Rb3NiO2, (100) slab, about 9 Å thick, with cesium in place of the outermost rubidium
functional: DFT-HSE06
max. atomic spin moment ms: 0.940 μ_B

Ti5Ni6Al(001) [Immm], 12.0 Å slab
functional: vdW-DF2
DOS near EF (about ±0.2 eV): 1.256 states/eV per atom

AgHg2I5 [P1]
functional: DFT-PBEsol
calculated largest energy gap near the Fermi level: 1.355 eV
calculated energy of the lowest unoccupied state relative to the highest occupied state: 1.355 eV

Mo2W3Al [Cm]
functional: DFT-PBEsol
cell volume per atom: 15.4 Å^3/atom

ordered YSc1.5In1.5N4 [C2/m]
functional: DD-r²SCANH+SOC
calculated largest energy gap near the Fermi level: 2.563 eV
calculated energy of the lowest unoccupied state relative to the highest occupied state: 2.563 eV

Pd (palladium), (311) surface, 3.5 Å slab
functional: DFT-PBEsol
workfunction: 4.83 eV
measured: Pd (Fm-3m): work function = 4.98 eV (average value)

ordered Zr0.25Ti0.75Au [P4mm], Hf_Zr center, 1 out of 4
functional: DFT-r2SCAN
DOS near EF (about ±0.4 eV): 0.539 states/eV per atom

Ba2H2BrCl3 [Pm]
functional: DFT-HSE06
calculated band gap Eg: 6.29 eV

ordered Cd0.6Hg0.4Se0.2S0.8 [Imm2]
functional: DFT-r2SCAN
electron effective mass m*: 0.08 m0

ordered In0.5Ga0.5BP2 [Amm2], neutral P_Ga center, supercell size: 32 atoms, reference: pure elements
functional: DFT-r2SCAN
formation energy E_f: 2.58 eV

K2YBiS4 [P2/m], neutral Y_K center (site 2 of 2), cell size N_atoms = 32
functional: optB86b-vdW
calculated largest energy gap near the Fermi level: 2.142 eV
calculated energy of the lowest unoccupied state relative to the highest occupied state: 0.000 eV

zinc-blende gallium nitride, Te_Ga center, 1 out of 16
functional: DD-r²SCANH
remark: doubtful
total magnetic moment per cell: 0.000 μ_B
max. atomic spin moment ms: 0.000 μ_B

Ta2WN3 [P-6m2]
functional: DFT-PBEsol
c33: 767.4 GPa
c44: 180.6 GPa
ν (Hill average): 0.264
longitudinal wave velocity of the polycrystalline aggregate: 6.485 km/s
vt (polycrystal): 3.671 km/s
elastic-constant Debye temperature TD: 556.3 K

LiBSe2 [I-42d]
functional: DFT-r2SCAN
cell volume per atom: 17.8 Å^3/atom

Nb2TaMo3W3 [Cm]
functional: DFT-r2SCAN
DOS near EF (about ±0.4 eV): 0.468 states/eV per atom
mixing energy relative to Nb2TaW6 and Nb2TaMo6 in the C2/m structure: -1.492 meV/atom

Pb2SnS2Se(11-20) [P-3m1], 8.4 Å slab
functional: DFT (LDA)
calculated band gap Eg: 0.90 eV

Al (aluminum), Ta_Al center, 1.85% Ta substitution
functional: r²SCAN+SOC
remark: doubtful: the k-mesh, or the interpolation on it, may be too coarse
DOS near EF (about ±0.4 eV): 0.347 states/eV per atom

ZrTi2VN4(11-20) [R-3m], 4.5 Å slab
functional: HISS
workfunction: 2.98 eV

Ti3C(100) [Immm], 9.1 Å slab
functional: DFT-HSE06
remark: doubtful: it includes the strain energy of another functional's geometry
γ_surf: 2.71 J/m²

InAl2P2Sb [P3m1]
functional: DFT-HSE06
remark: doubtful: it includes the strain energy of another functional's geometry
E_f: -0.37 eV per atom

Au4Cu(110) [I4/mmm], 8.1 Å slab
functional: rev-vdW-DF2
workfunction: 5.28 eV

Sc3HfC2Sb2 [P3m1], (11-20) surface, 6.7 Å film
functional: DFT-HSE06
remark: doubtful: the gap is so narrow that the bands may be crossed or inverted
calculated band gap Eg: 0.14 eV

YFe2GeP [I4mm], neutral Fe_P center, cell size N_atoms = 25
functional: vdW-DF-cx
DOS near EF (about ±0.4 eV): 0.841 states/eV per atom
near-EF spin polarization: -5.73 %
total magnetic moment per cell: 4.912 μ_B
max. atomic spin moment ms: 1.807 μ_B

HfW2C2 [R-3m], neutral W_Hf center, cell size N_atoms = 35
functional: DFT-r2SCAN
mean outward relaxation of the nearest neighbours around the defect: -0.042 Å
largest displacement of a host atom: 0.042 Å